{"formula": "PdPt5GeSi5", "sg": "P4mm", "case": "neutral Si vacancy (site 3 of 5), 48-atom cell", "xc": "PBEsol", "density of states within about 0.4 eV of the Fermi energy [states/eV per atom]": 0.163}
{"formula": "VWN2", "sg": "Imm2", "case": "(100) surface, 4.2 Å film", "xc": "PBEsol", "γ_surf [J m-2]": 3.2}
{"formula": "L12 Pd3Fe", "case": "(111) surface, 4.5 Å thick film", "xc": "PBE", "γ_surf [J m-2]": 1.4}
{"formula": "orthorhombic KFe2S3", "sg": "No. 63", "case": "(110) surface, 20.0 Å thick film", "xc": "PBEsol", "remark": "doubtful", "work function φ [eV]": 3.8}
{"formula": "monoclinic ordered KCl0.6Br0.4", "sg": "No. 12", "case": "(100) surface, 6.6 Å thick film", "xc": "PBE", "γ_surf [J m-2]": 0.4}
{"formula": "orthorhombic TiPdSi2", "sg": "No. 31", "case": "(100) surface, 7.8 Å thick film", "xc": "MACE-MPA-0 (machine-learned potential)", "γ_surf [J m-2]": 1.3}
{"formula": "trigonal Ga2AlAs2Sb", "sg": "No. 156", "case": "Te_As (next to 3 Al and 1 Ga), on 1 of 8 sublattice sites", "xc": "PET-OMat-S (machine-learned potential)", "substitutional energy [eV]": 0.4}
{"formula": "hexagonal lead sulphide (PbS)", "sg": "No. 186", "case": "(11-20) surface, 4.1 Å thick film", "xc": "PBE", "electron affinity [eV]": 3.1, "expt.": "PbS (Fm-3m): electron affinity 4.6 eV (300 K)"}
{"formula": "monoclinic Al4SiO8", "sg": "No. 12", "case": "(001) surface, 7.4 Å thick film", "xc": "RPBE", "E_vac − E_VBM [eV]": 6.4}
{"formula": "orthorhombic RhCo2", "sg": "No. 71", "case": "(010) surface, 9.0 Å thick film", "xc": "PBEsol", "density of states within about 0.2 eV of the Fermi energy [states/eV per atom]": 1.477, "spin polarisation near the Fermi level [%]": -54.78, "largest local magnetic moment (spin contribution) [Bohr magnetons]": 1.962}
{"formula": "trigonal ordered ZnSe0.5S0.5", "sg": "No. 156", "case": "(11-20) surface, 7.8 Å thick film", "xc": "PBE", "calculated VBM–CBM gap [eV]": 2.8}
{"formula": "orthorhombic TiSn3O8", "sg": "No. 21", "case": "F_i⁰, 36 atoms per supercell", "xc": "r2SCANh", "remark": "doubtful", "calculated largest energy gap near the Fermi level [eV]": 2.509}
{"formula": "orthorhombic AuCuAl4", "sg": "No. 67", "case": "(110) surface, 8.8 Å thick film", "xc": "PBEsol", "remark": "doubtful", "density of states at the Fermi energy [states/eV per atom]": 0.299}
{"formula": "rhombohedral Si2CGe", "sg": "No. 160", "case": "Ge_Si⁰ (4-fold site), biaxially strained by +0.5% in the (0001) plane (ordered-cell indices), supercell of 28 atoms", "xc": "PBE", "maximum host-atom displacement Δr_max [Å]": 0.071}
{"formula": "monoclinic hafnium dioxide", "case": "(010) surface, 10.3 Å thick film", "xc": "TPSS", "remark": "doubtful: it includes the strain energy of another functional's geometry", "γ_surf [J m-2]": 2.7}
{"formula": "orthorhombic TiRuO4", "sg": "No. 65", "xc": "optB86b-vdW", "density of states within about 0.4 eV of the Fermi energy [states/eV per atom]": 0.569, "spin polarisation near the Fermi level [%]": -31.52, "largest local magnetic moment (spin contribution) [Bohr magnetons]": 0.811}